{"compound": "PdNi7", "space_group": "Fm-3m", "system": "gold incorporated on the palladium sublattice, 1/4 substitution", "method": "HSE06", "remark": "doubtful: the run may have ended in a false, metastable or unconverged electronic or spin state", "D(E) averaged from about 0.4 eV below to about 0.4 eV above EF [states/eV per atom]": 0.317, "net magnetic moment of the simulation cell (spin only) [μB]": 26.22, "maximum local spin moment [μB]": 1.153}
{"compound": "La2Ru3CoGa4", "space_group": "P-4m2", "system": "neutral ruthenium vacancy defect (site 1 of 3), calculated in a cell of 30 atoms", "method": "r²SCAN", "D(E) averaged from about 0.4 eV below to about 0.4 eV above EF [states/eV per atom]": 0.680}
{"compound": "ScTi5Co6", "space_group": "Immm", "method": "r2SCAN+rVV10", "D(E) averaged from about 0.4 eV below to about 0.4 eV above EF [states/eV per atom]": 0.534, "spin polarization near the Fermi level [%]": 61.12, "maximum local spin moment [μB]": 1.365}
{"compound": "Hf2InTe4", "space_group": "P2/m", "system": "tantalum incorporated on the hafnium sublattice (site 1 of 2), 1/8 substitution", "method": "HSE06", "D(E) averaged from about 0.4 eV below to about 0.4 eV above EF [states/eV per atom]": 0.282}
{"compound": "MnFe2PtNi2", "space_group": "Pmmm", "system": "neutral Pt vacancy, 36-atom cell", "method": "r²SCAN", "D(E) averaged from about 0.4 eV below to about 0.4 eV above EF [states/eV per atom]": 0.640, "net magnetic moment of the simulation cell (spin only) [μB]": 0.000, "maximum local spin moment [μB]": 3.816}
{"compound": "ZrTiAs2Te2", "space_group": "Imm2", "method": "GGA-PBEsol", "D(E) averaged from about 0.4 eV below to about 0.4 eV above EF [states/eV per atom]": 0.207}
{"compound": "Nb4Mn3Fe", "space_group": "Pmmm", "system": "neutral iron antisite on the niobium site (next to 4 Fe and 4 Mn), calculated in a cell of 32 atoms", "method": "r²SCAN", "D(E) averaged from about 0.4 eV below to about 0.4 eV above EF [states/eV per atom]": 0.532, "spin polarization near the Fermi level [%]": 16.83, "net magnetic moment of the simulation cell (spin only) [μB]": 7.93, "maximum local spin moment [μB]": 3.168}
{"compound": "HfRu2In", "space_group": "P4/mmm", "system": "neutral hafnium vacancy defect, calculated in a cell of 32 atoms", "method": "GGA-PBEsol", "D(E) averaged from about 0.4 eV below to about 0.4 eV above EF [states/eV per atom]": 0.876}
{"compound": "Yb2CoNi3Si4", "space_group": "C222", "method": "r2SCAN+SOC", "remark": "4f moments left out", "D(E) averaged from about 0.4 eV below to about 0.4 eV above EF [states/eV per atom]": 0.523, "maximum local spin moment [μB]": 0.820, "maximum absolute m_orb over all atomic sites [μB]": 0.031}
{"compound": "Fe2Pt2PdNi3", "space_group": "P4mm", "method": "rev-vdW-DF2", "D(E) averaged from about 0.4 eV below to about 0.4 eV above EF [states/eV per atom]": 1.021, "spin polarization near the Fermi level [%]": -57.04, "maximum local spin moment [μB]": 3.030}
{"compound": "CaNi2Ga", "space_group": "P63/mmc", "method": "GGA-PBEsol", "D(E) averaged from about 0.4 eV below to about 0.4 eV above EF [states/eV per atom]": 0.613}
{"compound": "TaMo3S7Te", "space_group": "P3m1", "system": "neutral molybdenum vacancy defect (site 1 of 3), calculated in a cell of 36 atoms", "method": "rMS-RPBEl", "D(E) averaged from about 0.4 eV below to about 0.4 eV above EF [states/eV per atom]": 0.331}
{"compound": "LaRh2P2", "space_group": "Cmme", "system": "hafnium incorporated on the lanthanum sublattice, 1/6 substitution", "method": "r2SCAN+SOC", "D(E) averaged from about 0.4 eV below to about 0.4 eV above EF [states/eV per atom]": 0.478}
{"compound": "ScZn2Ge", "space_group": "P4/mmm", "system": "neutral Zn-on-Sc antisite, 32-atom cell", "method": "WC", "D(E) averaged from about 0.4 eV below to about 0.4 eV above EF [states/eV per atom]": 0.345}
{"compound": "Mg2Sc3Ag3", "space_group": "C2/m", "method": "GGA-PBEsol", "remark": "doubtful: it relaxed to a cell whose proportions differ from the given one's by over 8%", "D(E) averaged from about 0.4 eV below to about 0.4 eV above EF [states/eV per atom]": 0.888}
{"compound": "Ti4MnCu", "space_group": "P4/mmm", "method": "HISS", "D(E) averaged from about 0.4 eV below to about 0.4 eV above EF [states/eV per atom]": 0.678}
{"compound": "Ca3HfPd4", "space_group": "P4/mmm", "system": "zirconium incorporated on the hafnium sublattice, 1/4 substitution", "method": "BEEF-vdW", "remark": "doubtful", "D(E) averaged from about 0.4 eV below to about 0.4 eV above EF [states/eV per atom]": 0.521}
{"compound": "NbReS4", "space_group": "P-1", "method": "rVV10", "D(E) averaged from about 0.4 eV below to about 0.4 eV above EF [states/eV per atom]": 0.376, "Voigt–Reuss–Hill shear modulus [GPa]": 23.73, "E_VRH [GPa]": 61.25, "Hill-averaged Poisson ratio": 0.290}
{"compound": "Y2Ni4GeAs3", "space_group": "P-4m2", "system": "neutral nickel antisite on the arsenic site (4-fold site), calculated in a cell of 30 atoms", "method": "GGA-PBEsol", "D(E) averaged from about 0.4 eV below to about 0.4 eV above EF [states/eV per atom]": 0.546}
{"compound": "Ni3Ga7", "space_group": "Im-3m", "method": "SOGGA", "D(E) averaged from about 0.4 eV below to about 0.4 eV above EF [states/eV per atom]": 0.262}
{"compound": "Pd3Se8", "space_group": "R-3", "method": "MS1", "D(E) averaged from about 0.4 eV below to about 0.4 eV above EF [states/eV per atom]": 0.547}
{"compound": "RbInPo", "space_group": "P21/m", "method": "r²SCAN", "D(E) averaged from about 0.4 eV below to about 0.4 eV above EF [states/eV per atom]": 0.079}
{"compound": "Sc3PtGa5", "space_group": "P-62m", "system": "neutral gallium antisite on the scandium site, calculated in a cell of 27 atoms", "method": "r²SCAN", "D(E) averaged from about 0.4 eV below to about 0.4 eV above EF [states/eV per atom]": 0.263}
{"compound": "Ca3Pt4Zn7", "space_group": "P-1", "system": "cadmium incorporated on the calcium sublattice (18-fold site), 1/6 substitution", "method": "HSE06", "D(E) averaged from about 0.4 eV below to about 0.4 eV above EF [states/eV per atom]": 0.319}
{"compound": "Sc3Hf2Ti3N8", "space_group": "C2/m", "method": "r²SCAN", "D(E) averaged from about 0.4 eV below to about 0.4 eV above EF [states/eV per atom]": 0.335, "ΔH_mix relative to Sc3Hf5N8 (R-3m) and Sc3Ti5N8 (R-3m) [meV atom⁻¹]": 14.51}
{"compound": "Y3Ir2AgIn3", "space_group": "P31m", "system": "zinc incorporated on the iridium sublattice, 1/6 substitution", "method": "r²SCAN", "D(E) averaged from about 0.4 eV below to about 0.4 eV above EF [states/eV per atom]": 0.541}
{"compound": "Y8C4Bi", "space_group": "C2/m", "system": "neutral Y vacancy (site 2 of 4), 26-atom cell", "method": "LDA", "D(E) averaged from about 0.4 eV below to about 0.4 eV above EF [states/eV per atom]": 0.684}
{"compound": "Ir7SbSi10", "space_group": "Pm", "system": "middle pair", "method": "GGA-PBEsol", "D(E) averaged from about 0.4 eV below to about 0.4 eV above EF [states/eV per atom]": 0.210}
{"compound": "La2Pd3AuAs4", "space_group": "P-4m2", "system": "neutral gold antisite on the palladium site (4-fold site), calculated in a cell of 30 atoms", "method": "MS0", "D(E) averaged from about 0.4 eV below to about 0.4 eV above EF [states/eV per atom]": 0.344}
{"compound": "Pt2Ni4Al5Ga", "space_group": "I4mm", "system": "close pair", "method": "MS-PBEl", "D(E) averaged from about 0.4 eV below to about 0.4 eV above EF [states/eV per atom]": 0.401}
{"compound": "AuCu7", "space_group": "Fm-3m", "method": "optB86b-vdW", "D(E) averaged from about 0.4 eV below to about 0.4 eV above EF [states/eV per atom]": 0.309}
{"compound": "Ca2Pt2Ga", "space_group": "P-1", "system": "Li substituting for Ga, 1 in 6", "method": "HSEsol", "D(E) averaged from about 0.4 eV below to about 0.4 eV above EF [states/eV per atom]": 0.300}